DFT results

Al<sub>3</sub>CuO<sub>6</sub> (R-3), V<sub>O</sub><sup>×</sup> by r2SCAN meta-GGA => change of the net moment by a vacancy -2 μB
Hf<sub>2</sub>YN<sub>2</sub> (R-3m), V<sub>N</sub><sup>×</sup> by r2SCAN meta-GGA => change of the net moment by a vacancy 0.00 μB
MgLi<sub>2</sub>O<sub>2</sub> (P-3m1), V<sub>O</sub><sup>×</sup> by r2SCAN meta-GGA => change of the net moment by a vacancy 0.00 μB
In<sub>4</sub>CdAs<sub>4</sub>S (R3m), V<sub>S</sub><sup>×</sup> by r2SCAN+rVV10 => change of the net moment by a vacancy 0.00 μB
Hf<sub>2</sub>CaLi<sub>2</sub>N<sub>4</sub> (R-3m), V<sub>N</sub><sup>×</sup> by r2SCAN meta-GGA => change of the net moment by a vacancy 0.00 μB
GeSi<sub>2</sub>O<sub>6</sub> (P3<sub>2</sub>), V<sub>O</sub><sup>×</sup> by r2SCAN meta-GGA => change of the net moment by a vacancy 0.00 μB
ScGeSe (P4/nmm), V<sub>Sc</sub><sup>×</sup> by r2SCAN meta-GGA => change of the net moment by a vacancy 0.00 μB
Ca<sub>2</sub>MgFeC<sub>4</sub>O<sub>12</sub> (P-1), V<sub>O</sub><sup>×</sup> by r2SCAN+U => change of the net moment by a vacancy 0.00 μB
Al<sub>5</sub>Dy<sub>3</sub>O<sub>12</sub> garnet, V<sub>O</sub><sup>×</sup> by r2SCAN meta-GGA (remark: 4f moments left out) => change of the net moment by a vacancy 0.00 μB
Sr4Ca3Pd17 (P-43m), neutral Pd vacancy by r2SCAN meta-GGA => change of the net moment by a vacancy 0.00 μB
full-Heusler AlTaFe<sub>2</sub>, V<sub>Fe</sub><sup>×</sup> by r2SCAN meta-GGA => change of the net moment by a vacancy 1.25 μB
M'-type TaYO<sub>4</sub>, V<sub>O</sub><sup>×</sup> by HSE06 hybrid DFT => change of the net moment by a vacancy 0.00 μB
W<sub>3</sub>CoN<sub>6</sub> (Cm), V<sub>N</sub><sup>×</sup> by r2SCAN meta-GGA => change of the net moment by a vacancy 0.00 μB
Al<sub>5</sub>C<sub>3</sub>N (P6<sub>3</sub>/mmc), V<sub>N</sub><sup>×</sup> by r2SCAN meta-GGA => change of the net moment by a vacancy 0.00 μB
Zn<sub>2</sub>Mg<sub>5</sub>As<sub>2</sub>Te<sub>4</sub> (P-3m1), V<sub>Te</sub><sup>×</sup> by r2SCAN+rVV10 => change of the net moment by a vacancy 0.00 μB
BiNaS<sub>2</sub> (P2/c), V<sub>Bi</sub><sup>×</sup> by r2SCAN+rVV10 => change of the net moment by a vacancy 0.00 μB
Sr5La2Pd17 (P3m1), neutral Pd vacancy by r2SCAN meta-GGA => change of the net moment by a vacancy 0.00 μB
Ti<sub>3</sub>MgO<sub>6</sub> (R3), V<sub>Ti</sub><sup>×</sup> by r2SCAN meta-GGA => change of the net moment by a vacancy -3.99 μB
GaCr(BO3)2 (R-3), neutral O vacancy by r2SCAN meta-GGA => change of the net moment by a vacancy 0.00 μB
Ta<sub>5</sub>SnCuAg<sub>5</sub>Cs<sub>12</sub>Te<sub>20</sub>Se<sub>4</sub> (F222), V<sub>Ag</sub><sup>×</sup> by r2SCAN+rVV10 => change of the net moment by a vacancy 0.74 μB
CsNbTeO6 (P4122), neutral O vacancy by HSE06 hybrid DFT => change of the net moment by a vacancy 0.00 μB
WZnYO<sub>5</sub> (Pbam), V<sub>W</sub><sup>×</sup> by r2SCAN meta-GGA => change of the net moment by a vacancy 0.00 μB
CuLaBaTe<sub>3</sub> (Pnma), V<sub>Te</sub><sup>×</sup> by r2SCAN meta-GGA => change of the net moment by a vacancy 0.00 μB
Ga<sub>2</sub>Mo<sub>2</sub>TiB<sub>4</sub> (Immm), V<sub>Ga</sub><sup>×</sup> by r2SCAN meta-GGA => change of the net moment by a vacancy 0.00 μB